[transition-state theory on HSE06-D3(BJ)//r2SCAN+rVV10] bare noncrystalline HfO2, reaction Hf(NMe2)4 → Hf(NMe2)3* + NMe2* (Hf(NMe2)4 = tetrakis(dimethylamido)hafnium) at a full inhibitor layer of butanethiol (bound by BuSH → C4H9S* + H*; 0.8 per nm²), lateral cell area 1.19 nm², under 10 Pa of gas (remark: not checked against measurements; an unconfirmed saddle; one patch of a glass that a learned potential made; the product can fall back, so it assumes a further step that takes 1 s; with estimated vibrations): log10(r_net / s⁻¹) per site at 150 °C, competing reactions neglected = -10.1, log10(r_net / s⁻¹) per site at 250 °C, competing reactions neglected = -8.1, log10(r_net / s⁻¹) per site at 350 °C, competing reactions neglected = -6.7
[transition-state theory on optB88-vdW//r2SCAN+rVV10] bare Cu(111), reaction [C4H9S]* + TiBr4 → Br* + [C4H9S]TiBr3 at a full inhibitor layer of butanethiol (bound by BuSH → C4H9S* + ½ H2; 6.1 per nm²), less one molecule per cell,, 1.48 nm² cell, gas at 10 Pa (remark: not checked against measurements; from a constrained structure, not a true saddle; the top may be a constrained point on the way into the layer; with estimated vibrations): log10(r_net / s⁻¹) per site at 250 °C, competing reactions neglected = -5.3, log10(r_net / s⁻¹) per site at 400 °C, competing reactions neglected = -4.1, log10(r_net / s⁻¹) per site at 550 °C, competing reactions neglected = -3.4
[transition-state theory on r2SCAN+rVV10] bare W(110) surface, reaction Hf(MeCp)2Me2 → C14H19Hf* + H* (by C-H scission; Hf(MeCp)2Me2 = dimethylbis(methylcyclopentadienyl)hafnium) at a full inhibitor layer of butanethiol (bound by BuSH → C4H9S* + ½ H2; 6.1 per nm²), lateral cell area 1.48 nm², under 10 Pa of gas (remark: not checked against measurements; from a constrained structure, not a true saddle; the final products' energy is unknown; the inhibitors move aside, over an unknown barrier; with estimated vibrations): log10(r_net / s⁻¹) per site at 150 °C, competing reactions neglected = -76.2, log10(r_net / s⁻¹) per site at 250 °C, competing reactions neglected = -62.3, log10(r_net / s⁻¹) per site at 350 °C, competing reactions neglected = -52.8
[transition-state theory on optB88-vdW//r2SCAN+rVV10] a-SiO2 with an OH site density of 4.1 sites/nm², reaction Ru(tmm)(CO)3 → Ru(tmm)(CO)2* + CO (Ru(tmm)(CO)3 = tricarbonyl(trimethylenemethane)ruthenium) at a full inhibitor layer of octylphosphonic acid (bound by OctPO3H2 + OH* → PC8H18O3* + H2O; 4.1 per nm²), lateral cell area 1.45 nm², under 10 Pa of gas (remark: not checked against measurements; from a constrained structure, not a true saddle; one patch of a glass that a learned potential made; the final products' energy is unknown; the slab has a lower form; with estimated vibrations): log10(r_net / s⁻¹) per site at 150 °C, competing reactions neglected = -70.6, log10(r_net / s⁻¹) per site at 250 °C, competing reactions neglected = -57.5, log10(r_net / s⁻¹) per site at 350 °C, competing reactions neglected = -48.5
[transition-state theory on optB88-vdW//r2SCAN+rVV10] bare TiN(100) slab, reaction [C7H6O]* + Ru(tmm)(CO)3 → [C7H6O]Ru(tmm)(CO)2* + CO (Ru(tmm)(CO)3 = tricarbonyl(trimethylenemethane)ruthenium) at a full inhibitor layer of benzaldehyde (bound by benzaldehyde → benzaldehyde*; 2.2 per nm²), lateral cell area 1.78 nm², under 10 Pa of gas (remark: not checked against measurements; a higher saddle may lie on the way; an unconfirmed saddle; its electronic state is in doubt; other bonds change too; with estimated vibrations): log10(r_net / s⁻¹) per site at 150 °C, competing reactions neglected = -13.9, log10(r_net / s⁻¹) per site at 250 °C, competing reactions neglected = -11.8, log10(r_net / s⁻¹) per site at 350 °C, competing reactions neglected = -10.3
[transition-state theory on rev-vdW-DF2//r2SCAN+rVV10] bare Ru(0001) surface, reaction Hf(NMe2)4 → C8H23HfN4* + H* (by C-H scission; Hf(NMe2)4 = tetrakis(dimethylamido)hafnium) at a full inhibitor layer of 1-octanethiol (bound by OctSH → C8H17S* + ½ H2; 5.7 per nm²), lateral cell area 1.57 nm², under 10 Pa of gas (remark: not checked against measurements; a structure isn't fully relaxed; from a constrained structure, not a true saddle; the final products' energy is unknown; the inhibitors move aside, over an unknown barrier; with estimated vibrations): log10(r_net / s⁻¹) per site at 150 °C, competing reactions neglected = -76.0, log10(r_net / s⁻¹) per site at 250 °C, competing reactions neglected = -62.8, log10(r_net / s⁻¹) per site at 350 °C, competing reactions neglected = -53.7